Calculated properties

The (10-10) surface plane of Mg3Pt2Rh (P-3m1) (3.8 Å film) was studied in r2SCAN+SOC (remark: doubtful: it includes the strain energy of another functional's geometry), where its surface energy equals 1.8 J/m2.
Within WC, the (010) surface plane of Rh2Ta (Cmcm) (11.9 Å film) (remark: doubtful: it includes the strain energy of another functional's geometry) is found to have a surface energy of 2.8 J/m2.
The (100) surface of Y2VAsO8 (I-4m2) (3.5 Å film) was studied in vdW-DF-cx (remark: doubtful: it includes the strain energy of another functional's geometry), where its surface energy equals 0.8 J/m2.
The (11-20) surface plane of Al3GaPSb3 (R3m) (8.5 Å film) was studied in LDA (remark: doubtful: it includes the strain energy of another functional's geometry), where its surface energy equals 0.7 J/m2.
Within PBEsol+D3, the (10-10) surface of wurtzite LiBr (P63mc) (10.7 Å film) is found to have a surface energy of 0.3 J/m2.
The (10-10) surface plane of β-strontium cyanamide (6.8 Å film) was studied in HSE06, where its surface energy equals 0.9 J/m2.
The (010) surface of PtAuGa2 (Pmc21) (12.7 Å film) was studied in r2SCAN+SOC (remark: doubtful: it includes the strain energy of another functional's geometry), where its surface energy equals 1.3 J/m2.
The (001) surface plane of CoSiZr (Pnma) (14.1 Å film) was studied in LDA (remark: doubtful: it includes the strain energy of another functional's geometry), where its surface energy equals 2.9 J/m2.
Within AM05, the (10-10) surface plane of rhombohedral barium bismuthate (3.6 Å film) (remark: doubtful: it includes the strain energy of another functional's geometry) is found to have a surface energy of 0.7 J/m2.
Within SevenNet-0 (machine-learned potential), the (100) surface of HfPd2Cu (I4/mmm) (9.8 Å film) is found to have a surface energy of 1.4 J/m2.
The (010) surface plane of Hf2S3 (C2/m) (15.9 Å film) was studied in HSE03 (remark: doubtful: it includes the strain energy of another functional's geometry), where its surface energy equals 0.7 J/m2.
Within optB88-vdW, the (001) surface plane of Ca3CuRh (Pmmn) (19.4 Å film) (remark: doubtful: it includes the strain energy of another functional's geometry) is found to have a surface energy of 0.7 J/m2.
The (100) surface of Mo3Al8 (C2/m) (9.0 Å film) was studied in HSE06 (remark: doubtful: it includes the strain energy of another functional's geometry), where its surface energy equals 2.5 J/m2.
The (100) surface plane of As2In3P (Imm2) (8.5 Å film) was studied in PET-MAD-S 1.6 (machine-learned potential), where its surface energy equals 0.6 J/m2.
The (001) surface plane of Pd3Se4Tl2 (Fmmm) (12.0 Å film) was studied in r²SCAN, where its surface energy equals 0.1 J/m2.
The (100) surface of SrAg2GaS4 (I-42m) (13.5 Å film) was studied in PBEsol (remark: doubtful: the cells may differ in a second way, such as a distortion that only some of them made, so their differences needn't come from the stated change), where its surface energy equals 0.5 J/m2.